hydroxylated monoclinic ZrO2(-111), with 4.5 bridging OH per nm², full inhibitor layer of acetylacetone (enol) (bound by Hacac + OH* → C5H7O2* + H2O), 1.33 nm² cell, 3.0 molecules per nm² by optB88-vdW//r2SCAN+rVV10 (remark: r2SCAN+rVV10 missed its lab check on layers' densities and losses) → mean reaction energy per molecule -0.91 eV, reaction energy of putting back the most weakly held molecule -0.69 eV
gas-phase reaction VI4 → VI3 + I by ωB97M(2)//PBE0-D3(BJ) → bond dissociation enthalpy at 298 K 228.6 kJ/mol
monoclinic Ga2O3, Tc at the Ga position, Ga site, CN = 6 (O), d_avg = 2.00 Å, M = 3 μB (q = +1), 2 μB (q = 0) by r2SCAN (remark: from an extrapolated curve; such values missed their lab check) → relaxation energy (charge 0, from the geometry of charge +1) 0.73 eV, Huang Rhys factor (charge 0, from the geometry of charge +1) 13
Ti(NMe2)4 adsorbed on bare cubic TaN(100), distorted, undissociated, 0.65 molecules/nm² by rev-vdW-DF2 (remark: the same calculation in r2SCAN+rVV10 missed its lab check; partly dissociated, with a bond stretched by over 18%; the thin slab distorts; the surface is metastable, as it has a lower form) → adsorption energy (negative if bound) -3.33 eV
pristine (001) facet of C54-type TiSi2, surface Si atom (bonded to 2 Si and 4 Ti, and to C of the adsorbate; level with the adsorbate-free surface's top heavy atom) beside intact adsorbed HCOOH, coverage = 0.64/nm2 by RPBE ΔSCF on r2SCAN+rVV10 geometries (remark: its lab check passed, but had no case like this; the thin slab distorts; the surface is metastable, as it has a lower form) → core-level Si 2p3/2 binding energy (from the Fermi level, calibrated to one measured line) 99.37 eV, core-level Si 2p3/2 binding-energy shift (relative to the substrate's own line) 0.29 eV
4H-silicon carbide (P63mc, No. 186), point defect Ge_{C}, 4H structure, defect on C_h with net charge +2 and 2 unpaired electrons, carrier scattering not included, 1e20 defects per cm³ by r2SCAN + T-matrix and Boltzmann transport (remark: this method missed its lab check on dopants that give free carriers; leaves out scattering by the defect's spin or reorientation; rough, as its electronic state depends on the k-points; the force constants are rough; sensitive to a small gap between the defect's levels) → mean phonon-defect scattering rate from the mass change alone (2 THz) 0.38 ns⁻¹, mean phonon-defect scattering rate from the mass change alone (3 THz) 2.4 ns⁻¹, mean phonon-defect scattering rate from the mass change alone (4 THz) 11 ns⁻¹, mean phonon-defect scattering rate from the mass change alone (6 THz) 180 ns⁻¹, mean phonon-defect scattering rate from the mass change alone (8 THz) 120 ns⁻¹, mean phonon-defect scattering rate from the mass change alone (12 THz) 62 ns⁻¹
amorphous SiO2 bearing 4.1 OH groups per square nanometer, C atom (in C4H10AlO; bonded to 3 H and Al) of reacted AlMe2(OiPr) (split into C4H10AlO (on O) and CH3 (on Si)), coverage = 0.69/nm2 by PBEsol ΔSCF on r2SCAN+rVV10 geometries (remark: not checked against measurements; one small patch, and a learned potential made the glass; the surface is metastable, as it has a lower form; other products may be lower) → core-level C 1s binding-energy shift (relative to C bonded to 3 H and Al in gaseous AlMe2(OiPr)) -0.03 eV
cyclic CH(SiCl)CHCHCHCH adsorbed on Si-terminated Mo3Si(110) by rev-vdW-DF2 → longest C-C bond length within the adsorbate 1.55 Å
OH* + * → H* + O* on Rh(111), with * a surface site by optB88-vdW//rev-vdW-DF2 (remark: not checked against measurements) → reaction energy (each species adsorbed separately) -0.25 eV
Mn-doped (11-23)[1-100] symmetric tilt grain boundary in hcp Ru, Ru-site substitution, solute areal density 3.63 nm⁻² by r2SCAN → shortest Mn-Ru distance 2.63 Å, Bader charge of the Mn solute 0.77 e, expansion normal to the boundary, relative to the clean one 0.00 Å, magnetic moment of the Mn solute 3.65 μB
In2O3 with an amorphous structure, O atom (bonded to 3 In; 3.51 Å from the defect) at interstitial H (charge -1; as H on metal; nearest metals In at 1.8 Å, In at 2.2 Å, In at 2.8 Å, In at 3.4 Å and In at 3.5 Å) by r2SCAN (remark: such values missed their lab check; a learned potential made the glass; usually not the lowest form at this charge) → quadrupole coupling C_Q of ¹⁷O 5.26 MHz, field-gradient asymmetry η 0.34
gaseous AlMeCl2, name: dichloro(methyl)aluminium by ωB97M-V without VV10//ωB97X-D3(BJ) → dipole moment 2.01 D
one phosphorus atom incorporated on the aluminum sublattice of RhAl at 2.2 Å below the Al/Rh-terminated (110) face by rev-vdW-DF2 (remark: this method missed its lab check on pure metals) → substitution energy (P taken from gaseous PH3 minus 3/2 H2, Al returned to solid Al) 1.17 eV, segregation energy (from the like site 4.3 Å deep, negative if this site is favored) -0.58 eV
thermal (plasma-free) ALD of Ir on Ir(211), IrF6 + CH3OH chemistry, doses: 10 Pa for 2 s then 100 Pa for 10 s, with 5 s purges by a mean-field microkinetic model on RPBE//rev-vdW-DF2 (worse than guessing on published processes) (remark: this model missed its lab check; every site acts as a step edge in the model; etching; that may be false, as this functional puts deposition too far uphill) → net Ir growth per cycle (100 °C) -450 atoms/nm², net Ir growth per cycle (200 °C) -5400 atoms/nm², net Ir growth per cycle (300 °C) -4500 atoms/nm², net Ir growth per cycle (400 °C) -4400 atoms/nm²
the gas-phase dissociative ionization e⁻ + TiCl3(NH3) → TiCl2(NH3) + Cl⁺ + 2 e⁻ by r2SCAN-D4//ωB97X-D3(BJ) (remark: not checked against measurements) → thermochemical threshold energy at 0 K 17.63 eV
amorphous-phase SrTiO3, reaction Ti-O + H2O → Ti-OH + H-O of one molecule with one Ti-O bond, for cleavage of one typical 1.78 Å bond between the Ti under attack (bound to 4 O) and the departing O (bound to 1 Ti and 3 Sr, at 99°, 108° and 133° to that bond) by r2SCAN on r2SCAN+rVV10 geometries (remark: the same calculation in r2SCAN+rVV10 missed its lab check on reaction energies; a learned potential made the glass; other bonds change too; the search is unsure in glasses with a metal; the attacked bond doesn't fully break) → reaction energy (from the free gas and the empty glass, negative if favourable) 0.07 eV
V_O near the a-Al2O3/a-InGaZnO4 interface, 0.7 Å from interface 2 in a-InGaZnO4, coordinated by 1 Al, 1 Ga and 1 In by HISS (remark: one site in one model; not converged with the cell's size; a lower structure may be missing; the same calculation in HSE06 missed its lab check) → effective correlation energy U (charge +1) -2.46 eV
nitrogen incorporated in place of oxygen in an amorphous oxide of In, Ga and Zn in the atomic ratio 1:1:2, originally four-coordinate O site, 1.90 Å to Ga, 2.08 Å to Zn, 2.09 Å to In, 2.25 Å to Zn, Fermi level at the bottom of the conduction band, ½N2 and ½O2 as references by HSE06 (relaxed in HSE06) (remark: a learned potential made the glass; not checked against measurements, and a related check on crystals missed; one site in one model) → formation energy (charge +1) 6.11 eV, formation energy (charge 0) 4.63 eV, formation energy (charge -1) 3.06 eV
diamond cubic silicon (Fd-3m, No. 227), point defect Ta_{i}, using elemental reference phases for the atomic chemical potentials by rev-vdW-DF2 with HSE06 band edges (remark: a lower state may be missing; not checked against measurements) → formation energy with Fermi level in mid gap 2.94 eV, most stable charge with Fermi level in mid gap 0.00 e
wurtzite AlN (P63mc), H on N's site, charge +2, no free-carrier scattering, 1e20 defects/cm³, 300 K, relaxation-time approximation by PBEsol (partly with r2SCAN force constants) + T-matrix and Boltzmann transport (remark: the same calculation in r2SCAN missed its lab check on dopants that give free carriers; the defect's scattering is probably a little low) → phonon frequency (below which 50% of the heat is carried) 3.1 THz, phonon mean free path (below which 50% of the heat is carried) 530 nm
layered hexagonal Zn0.67Mg0.33O (layers constrained to be planar) doped with 4.17% Na on the cation sublattice and charge-compensated by 2.08% vacancies on the O sublattice, σ = 0, single SQS configuration, Zn30Mg16Na2O47 by r2SCAN+rVV10 (remark: not checked against measurements) → energy relative to the wurtzite phase 24.4 meV per formula unit
amorphous AlOF model, reaction Al* + F* + HCl(g) → AlCl* + HF(g) at a top Al atom (originally bonded to 4 F and 2 O), rebuilt surface, 1.39 nm² simulation cell by RPBE//r2SCAN+rVV10 (remark: not checked against measurements; one site of one small amorphous model) → reaction energy of the ligand's uptake 0.43 eV
a-InGaO (In:Ga = 2:1), O atom (bonded to 3 In and 1 Ga; 2.59 Å from the defect) at interstitial H (charge -1; as a hydroxyl; nearest metals Ga at 2.4 Å, In at 2.4 Å, Ga at 2.4 Å, In at 2.7 Å and Ga at 2.7 Å) by r2SCAN (remark: such values missed their lab check; a learned potential made the glass; the structure isn't a minimum in HSE06; metals trap two of the electrons, and in HSE06 such forms are almost never as stable as charge +1; the sign means little, as η is near 1) → quadrupole coupling C_Q of ¹⁷O -3.22 MHz, field-gradient asymmetry η 0.97
the reaction SiH2I* → SiH2* + I* on Ni-terminated δ-Ni2Si(100) (axes b < a < c) by RPBE//rev-vdW-DF2 (remark: not checked against measurements; a pose with a barely broken bond is lower) → reaction energy (each species adsorbed separately) -0.16 eV
gas-phase reaction Al(CH3CH(CH2)CH3)2Cl → AlCl + CH3CH(CH3)CH2CH2CH(CH3)CH3 by r2SCAN+rVV10//PBE0-D3(BJ) (remark: not checked against measurements) → reaction enthalpy at 298 K 112.7 kJ/mol
the third intermediate in the aqueous cleavage of the Si-N bond of SiF3-NHSiH3 (a cluster model of silicon nitride) by water (helped by H2SO4), 3 further explicit waters, etchant at 1 mol/L, its parts already together, associative path; at this point: adduct by B3LYP-D4/C-PCM → Si-N distance (bond to the leaving group) 1.925 Å
gas-phase reaction MoOCl4 + Si(OH)2(OSiH3)2 → Mo(OSi(OH)(OSiH3)2)(OH)Cl4, second reactant: a molecular model of a geminal silanol; surface modeled: silica by ωB97X-D3(BJ) → Hirshfeld charge on the Mo in the product 0.86 e
clean (110) surface of tungsten, reaction Hf(NEtMe)4 → C12H31HfN4* + H* (by C-H scission; Hf(NEtMe)4 = tetrakis(ethylmethylamido)hafnium) at a full inhibitor layer of (dimethylamino)trimethylsilane (bound by SiMe3(NMe2) → SiC5H14N* + ½ H2; 2.0 per nm²), surface cell area 1.48 nm², p = 10 Pa by transition-state theory on r2SCAN+rVV10 (remark: not checked against measurements; assumes that the H is carried off; the inhibitors move aside, over an unknown barrier; with estimated vibrations) → log10 of the net rate per site in s⁻¹, ignoring competing reactions (150 °C) -12.6, log10 of the net rate per site in s⁻¹, ignoring competing reactions (250 °C) -11.6, log10 of the net rate per site in s⁻¹, ignoring competing reactions (350 °C) -10.9
the gas-phase dissociation MoHF2 → MoHF + F by ωB97M-V//ωB97X-D3(BJ) (remark: not checked against measurements) → bond dissociation energy at 0 K 5.37 eV
wurtzite beryllium oxide (P63mc, No. 186), point defect B_{Be}, energetically preferred configuration in each charge state by HSE06 (remark: not checked against measurements) → lowest principal value of the elastic dipole (positive if it expands the crystal) (charge -3, Fermi level at the valence band top) 12.9 eV, middle principal value of the elastic dipole (positive if it expands the crystal) (charge -3, Fermi level at the valence band top) 26.4 eV, highest principal value of the elastic dipole (positive if it expands the crystal) (charge -3, Fermi level at the valence band top) 45.9 eV
amorphous In-Ga-Zn-O (In:Ga:Zn = 2:2:1), O atom (bonded to 1 In, 1 Ga and 1 Zn; 3.01 Å from the defect) at interstitial H (charge -1; as H on metal; nearest metals Ga at 1.6 Å, In at 2.7 Å, Zn at 2.8 Å, In at 3.1 Å and Ga at 3.5 Å) by r2SCAN (remark: such values missed their lab check; a learned potential made the glass; usually not the lowest form at this charge; includes a lasting rearrangement of the glass) → quadrupole coupling C_Q of ¹⁷O 5.20 MHz, field-gradient asymmetry η 0.34
H atom transfer from adsorbed CH3CHCH2 to the Al-terminated θ-CuAl2(001) surface, leaving CH3CCH2* by r2SCAN+rVV10//rev-vdW-DF2 (remark: not checked against measurements) → reaction energy (each species adsorbed separately) 0.31 eV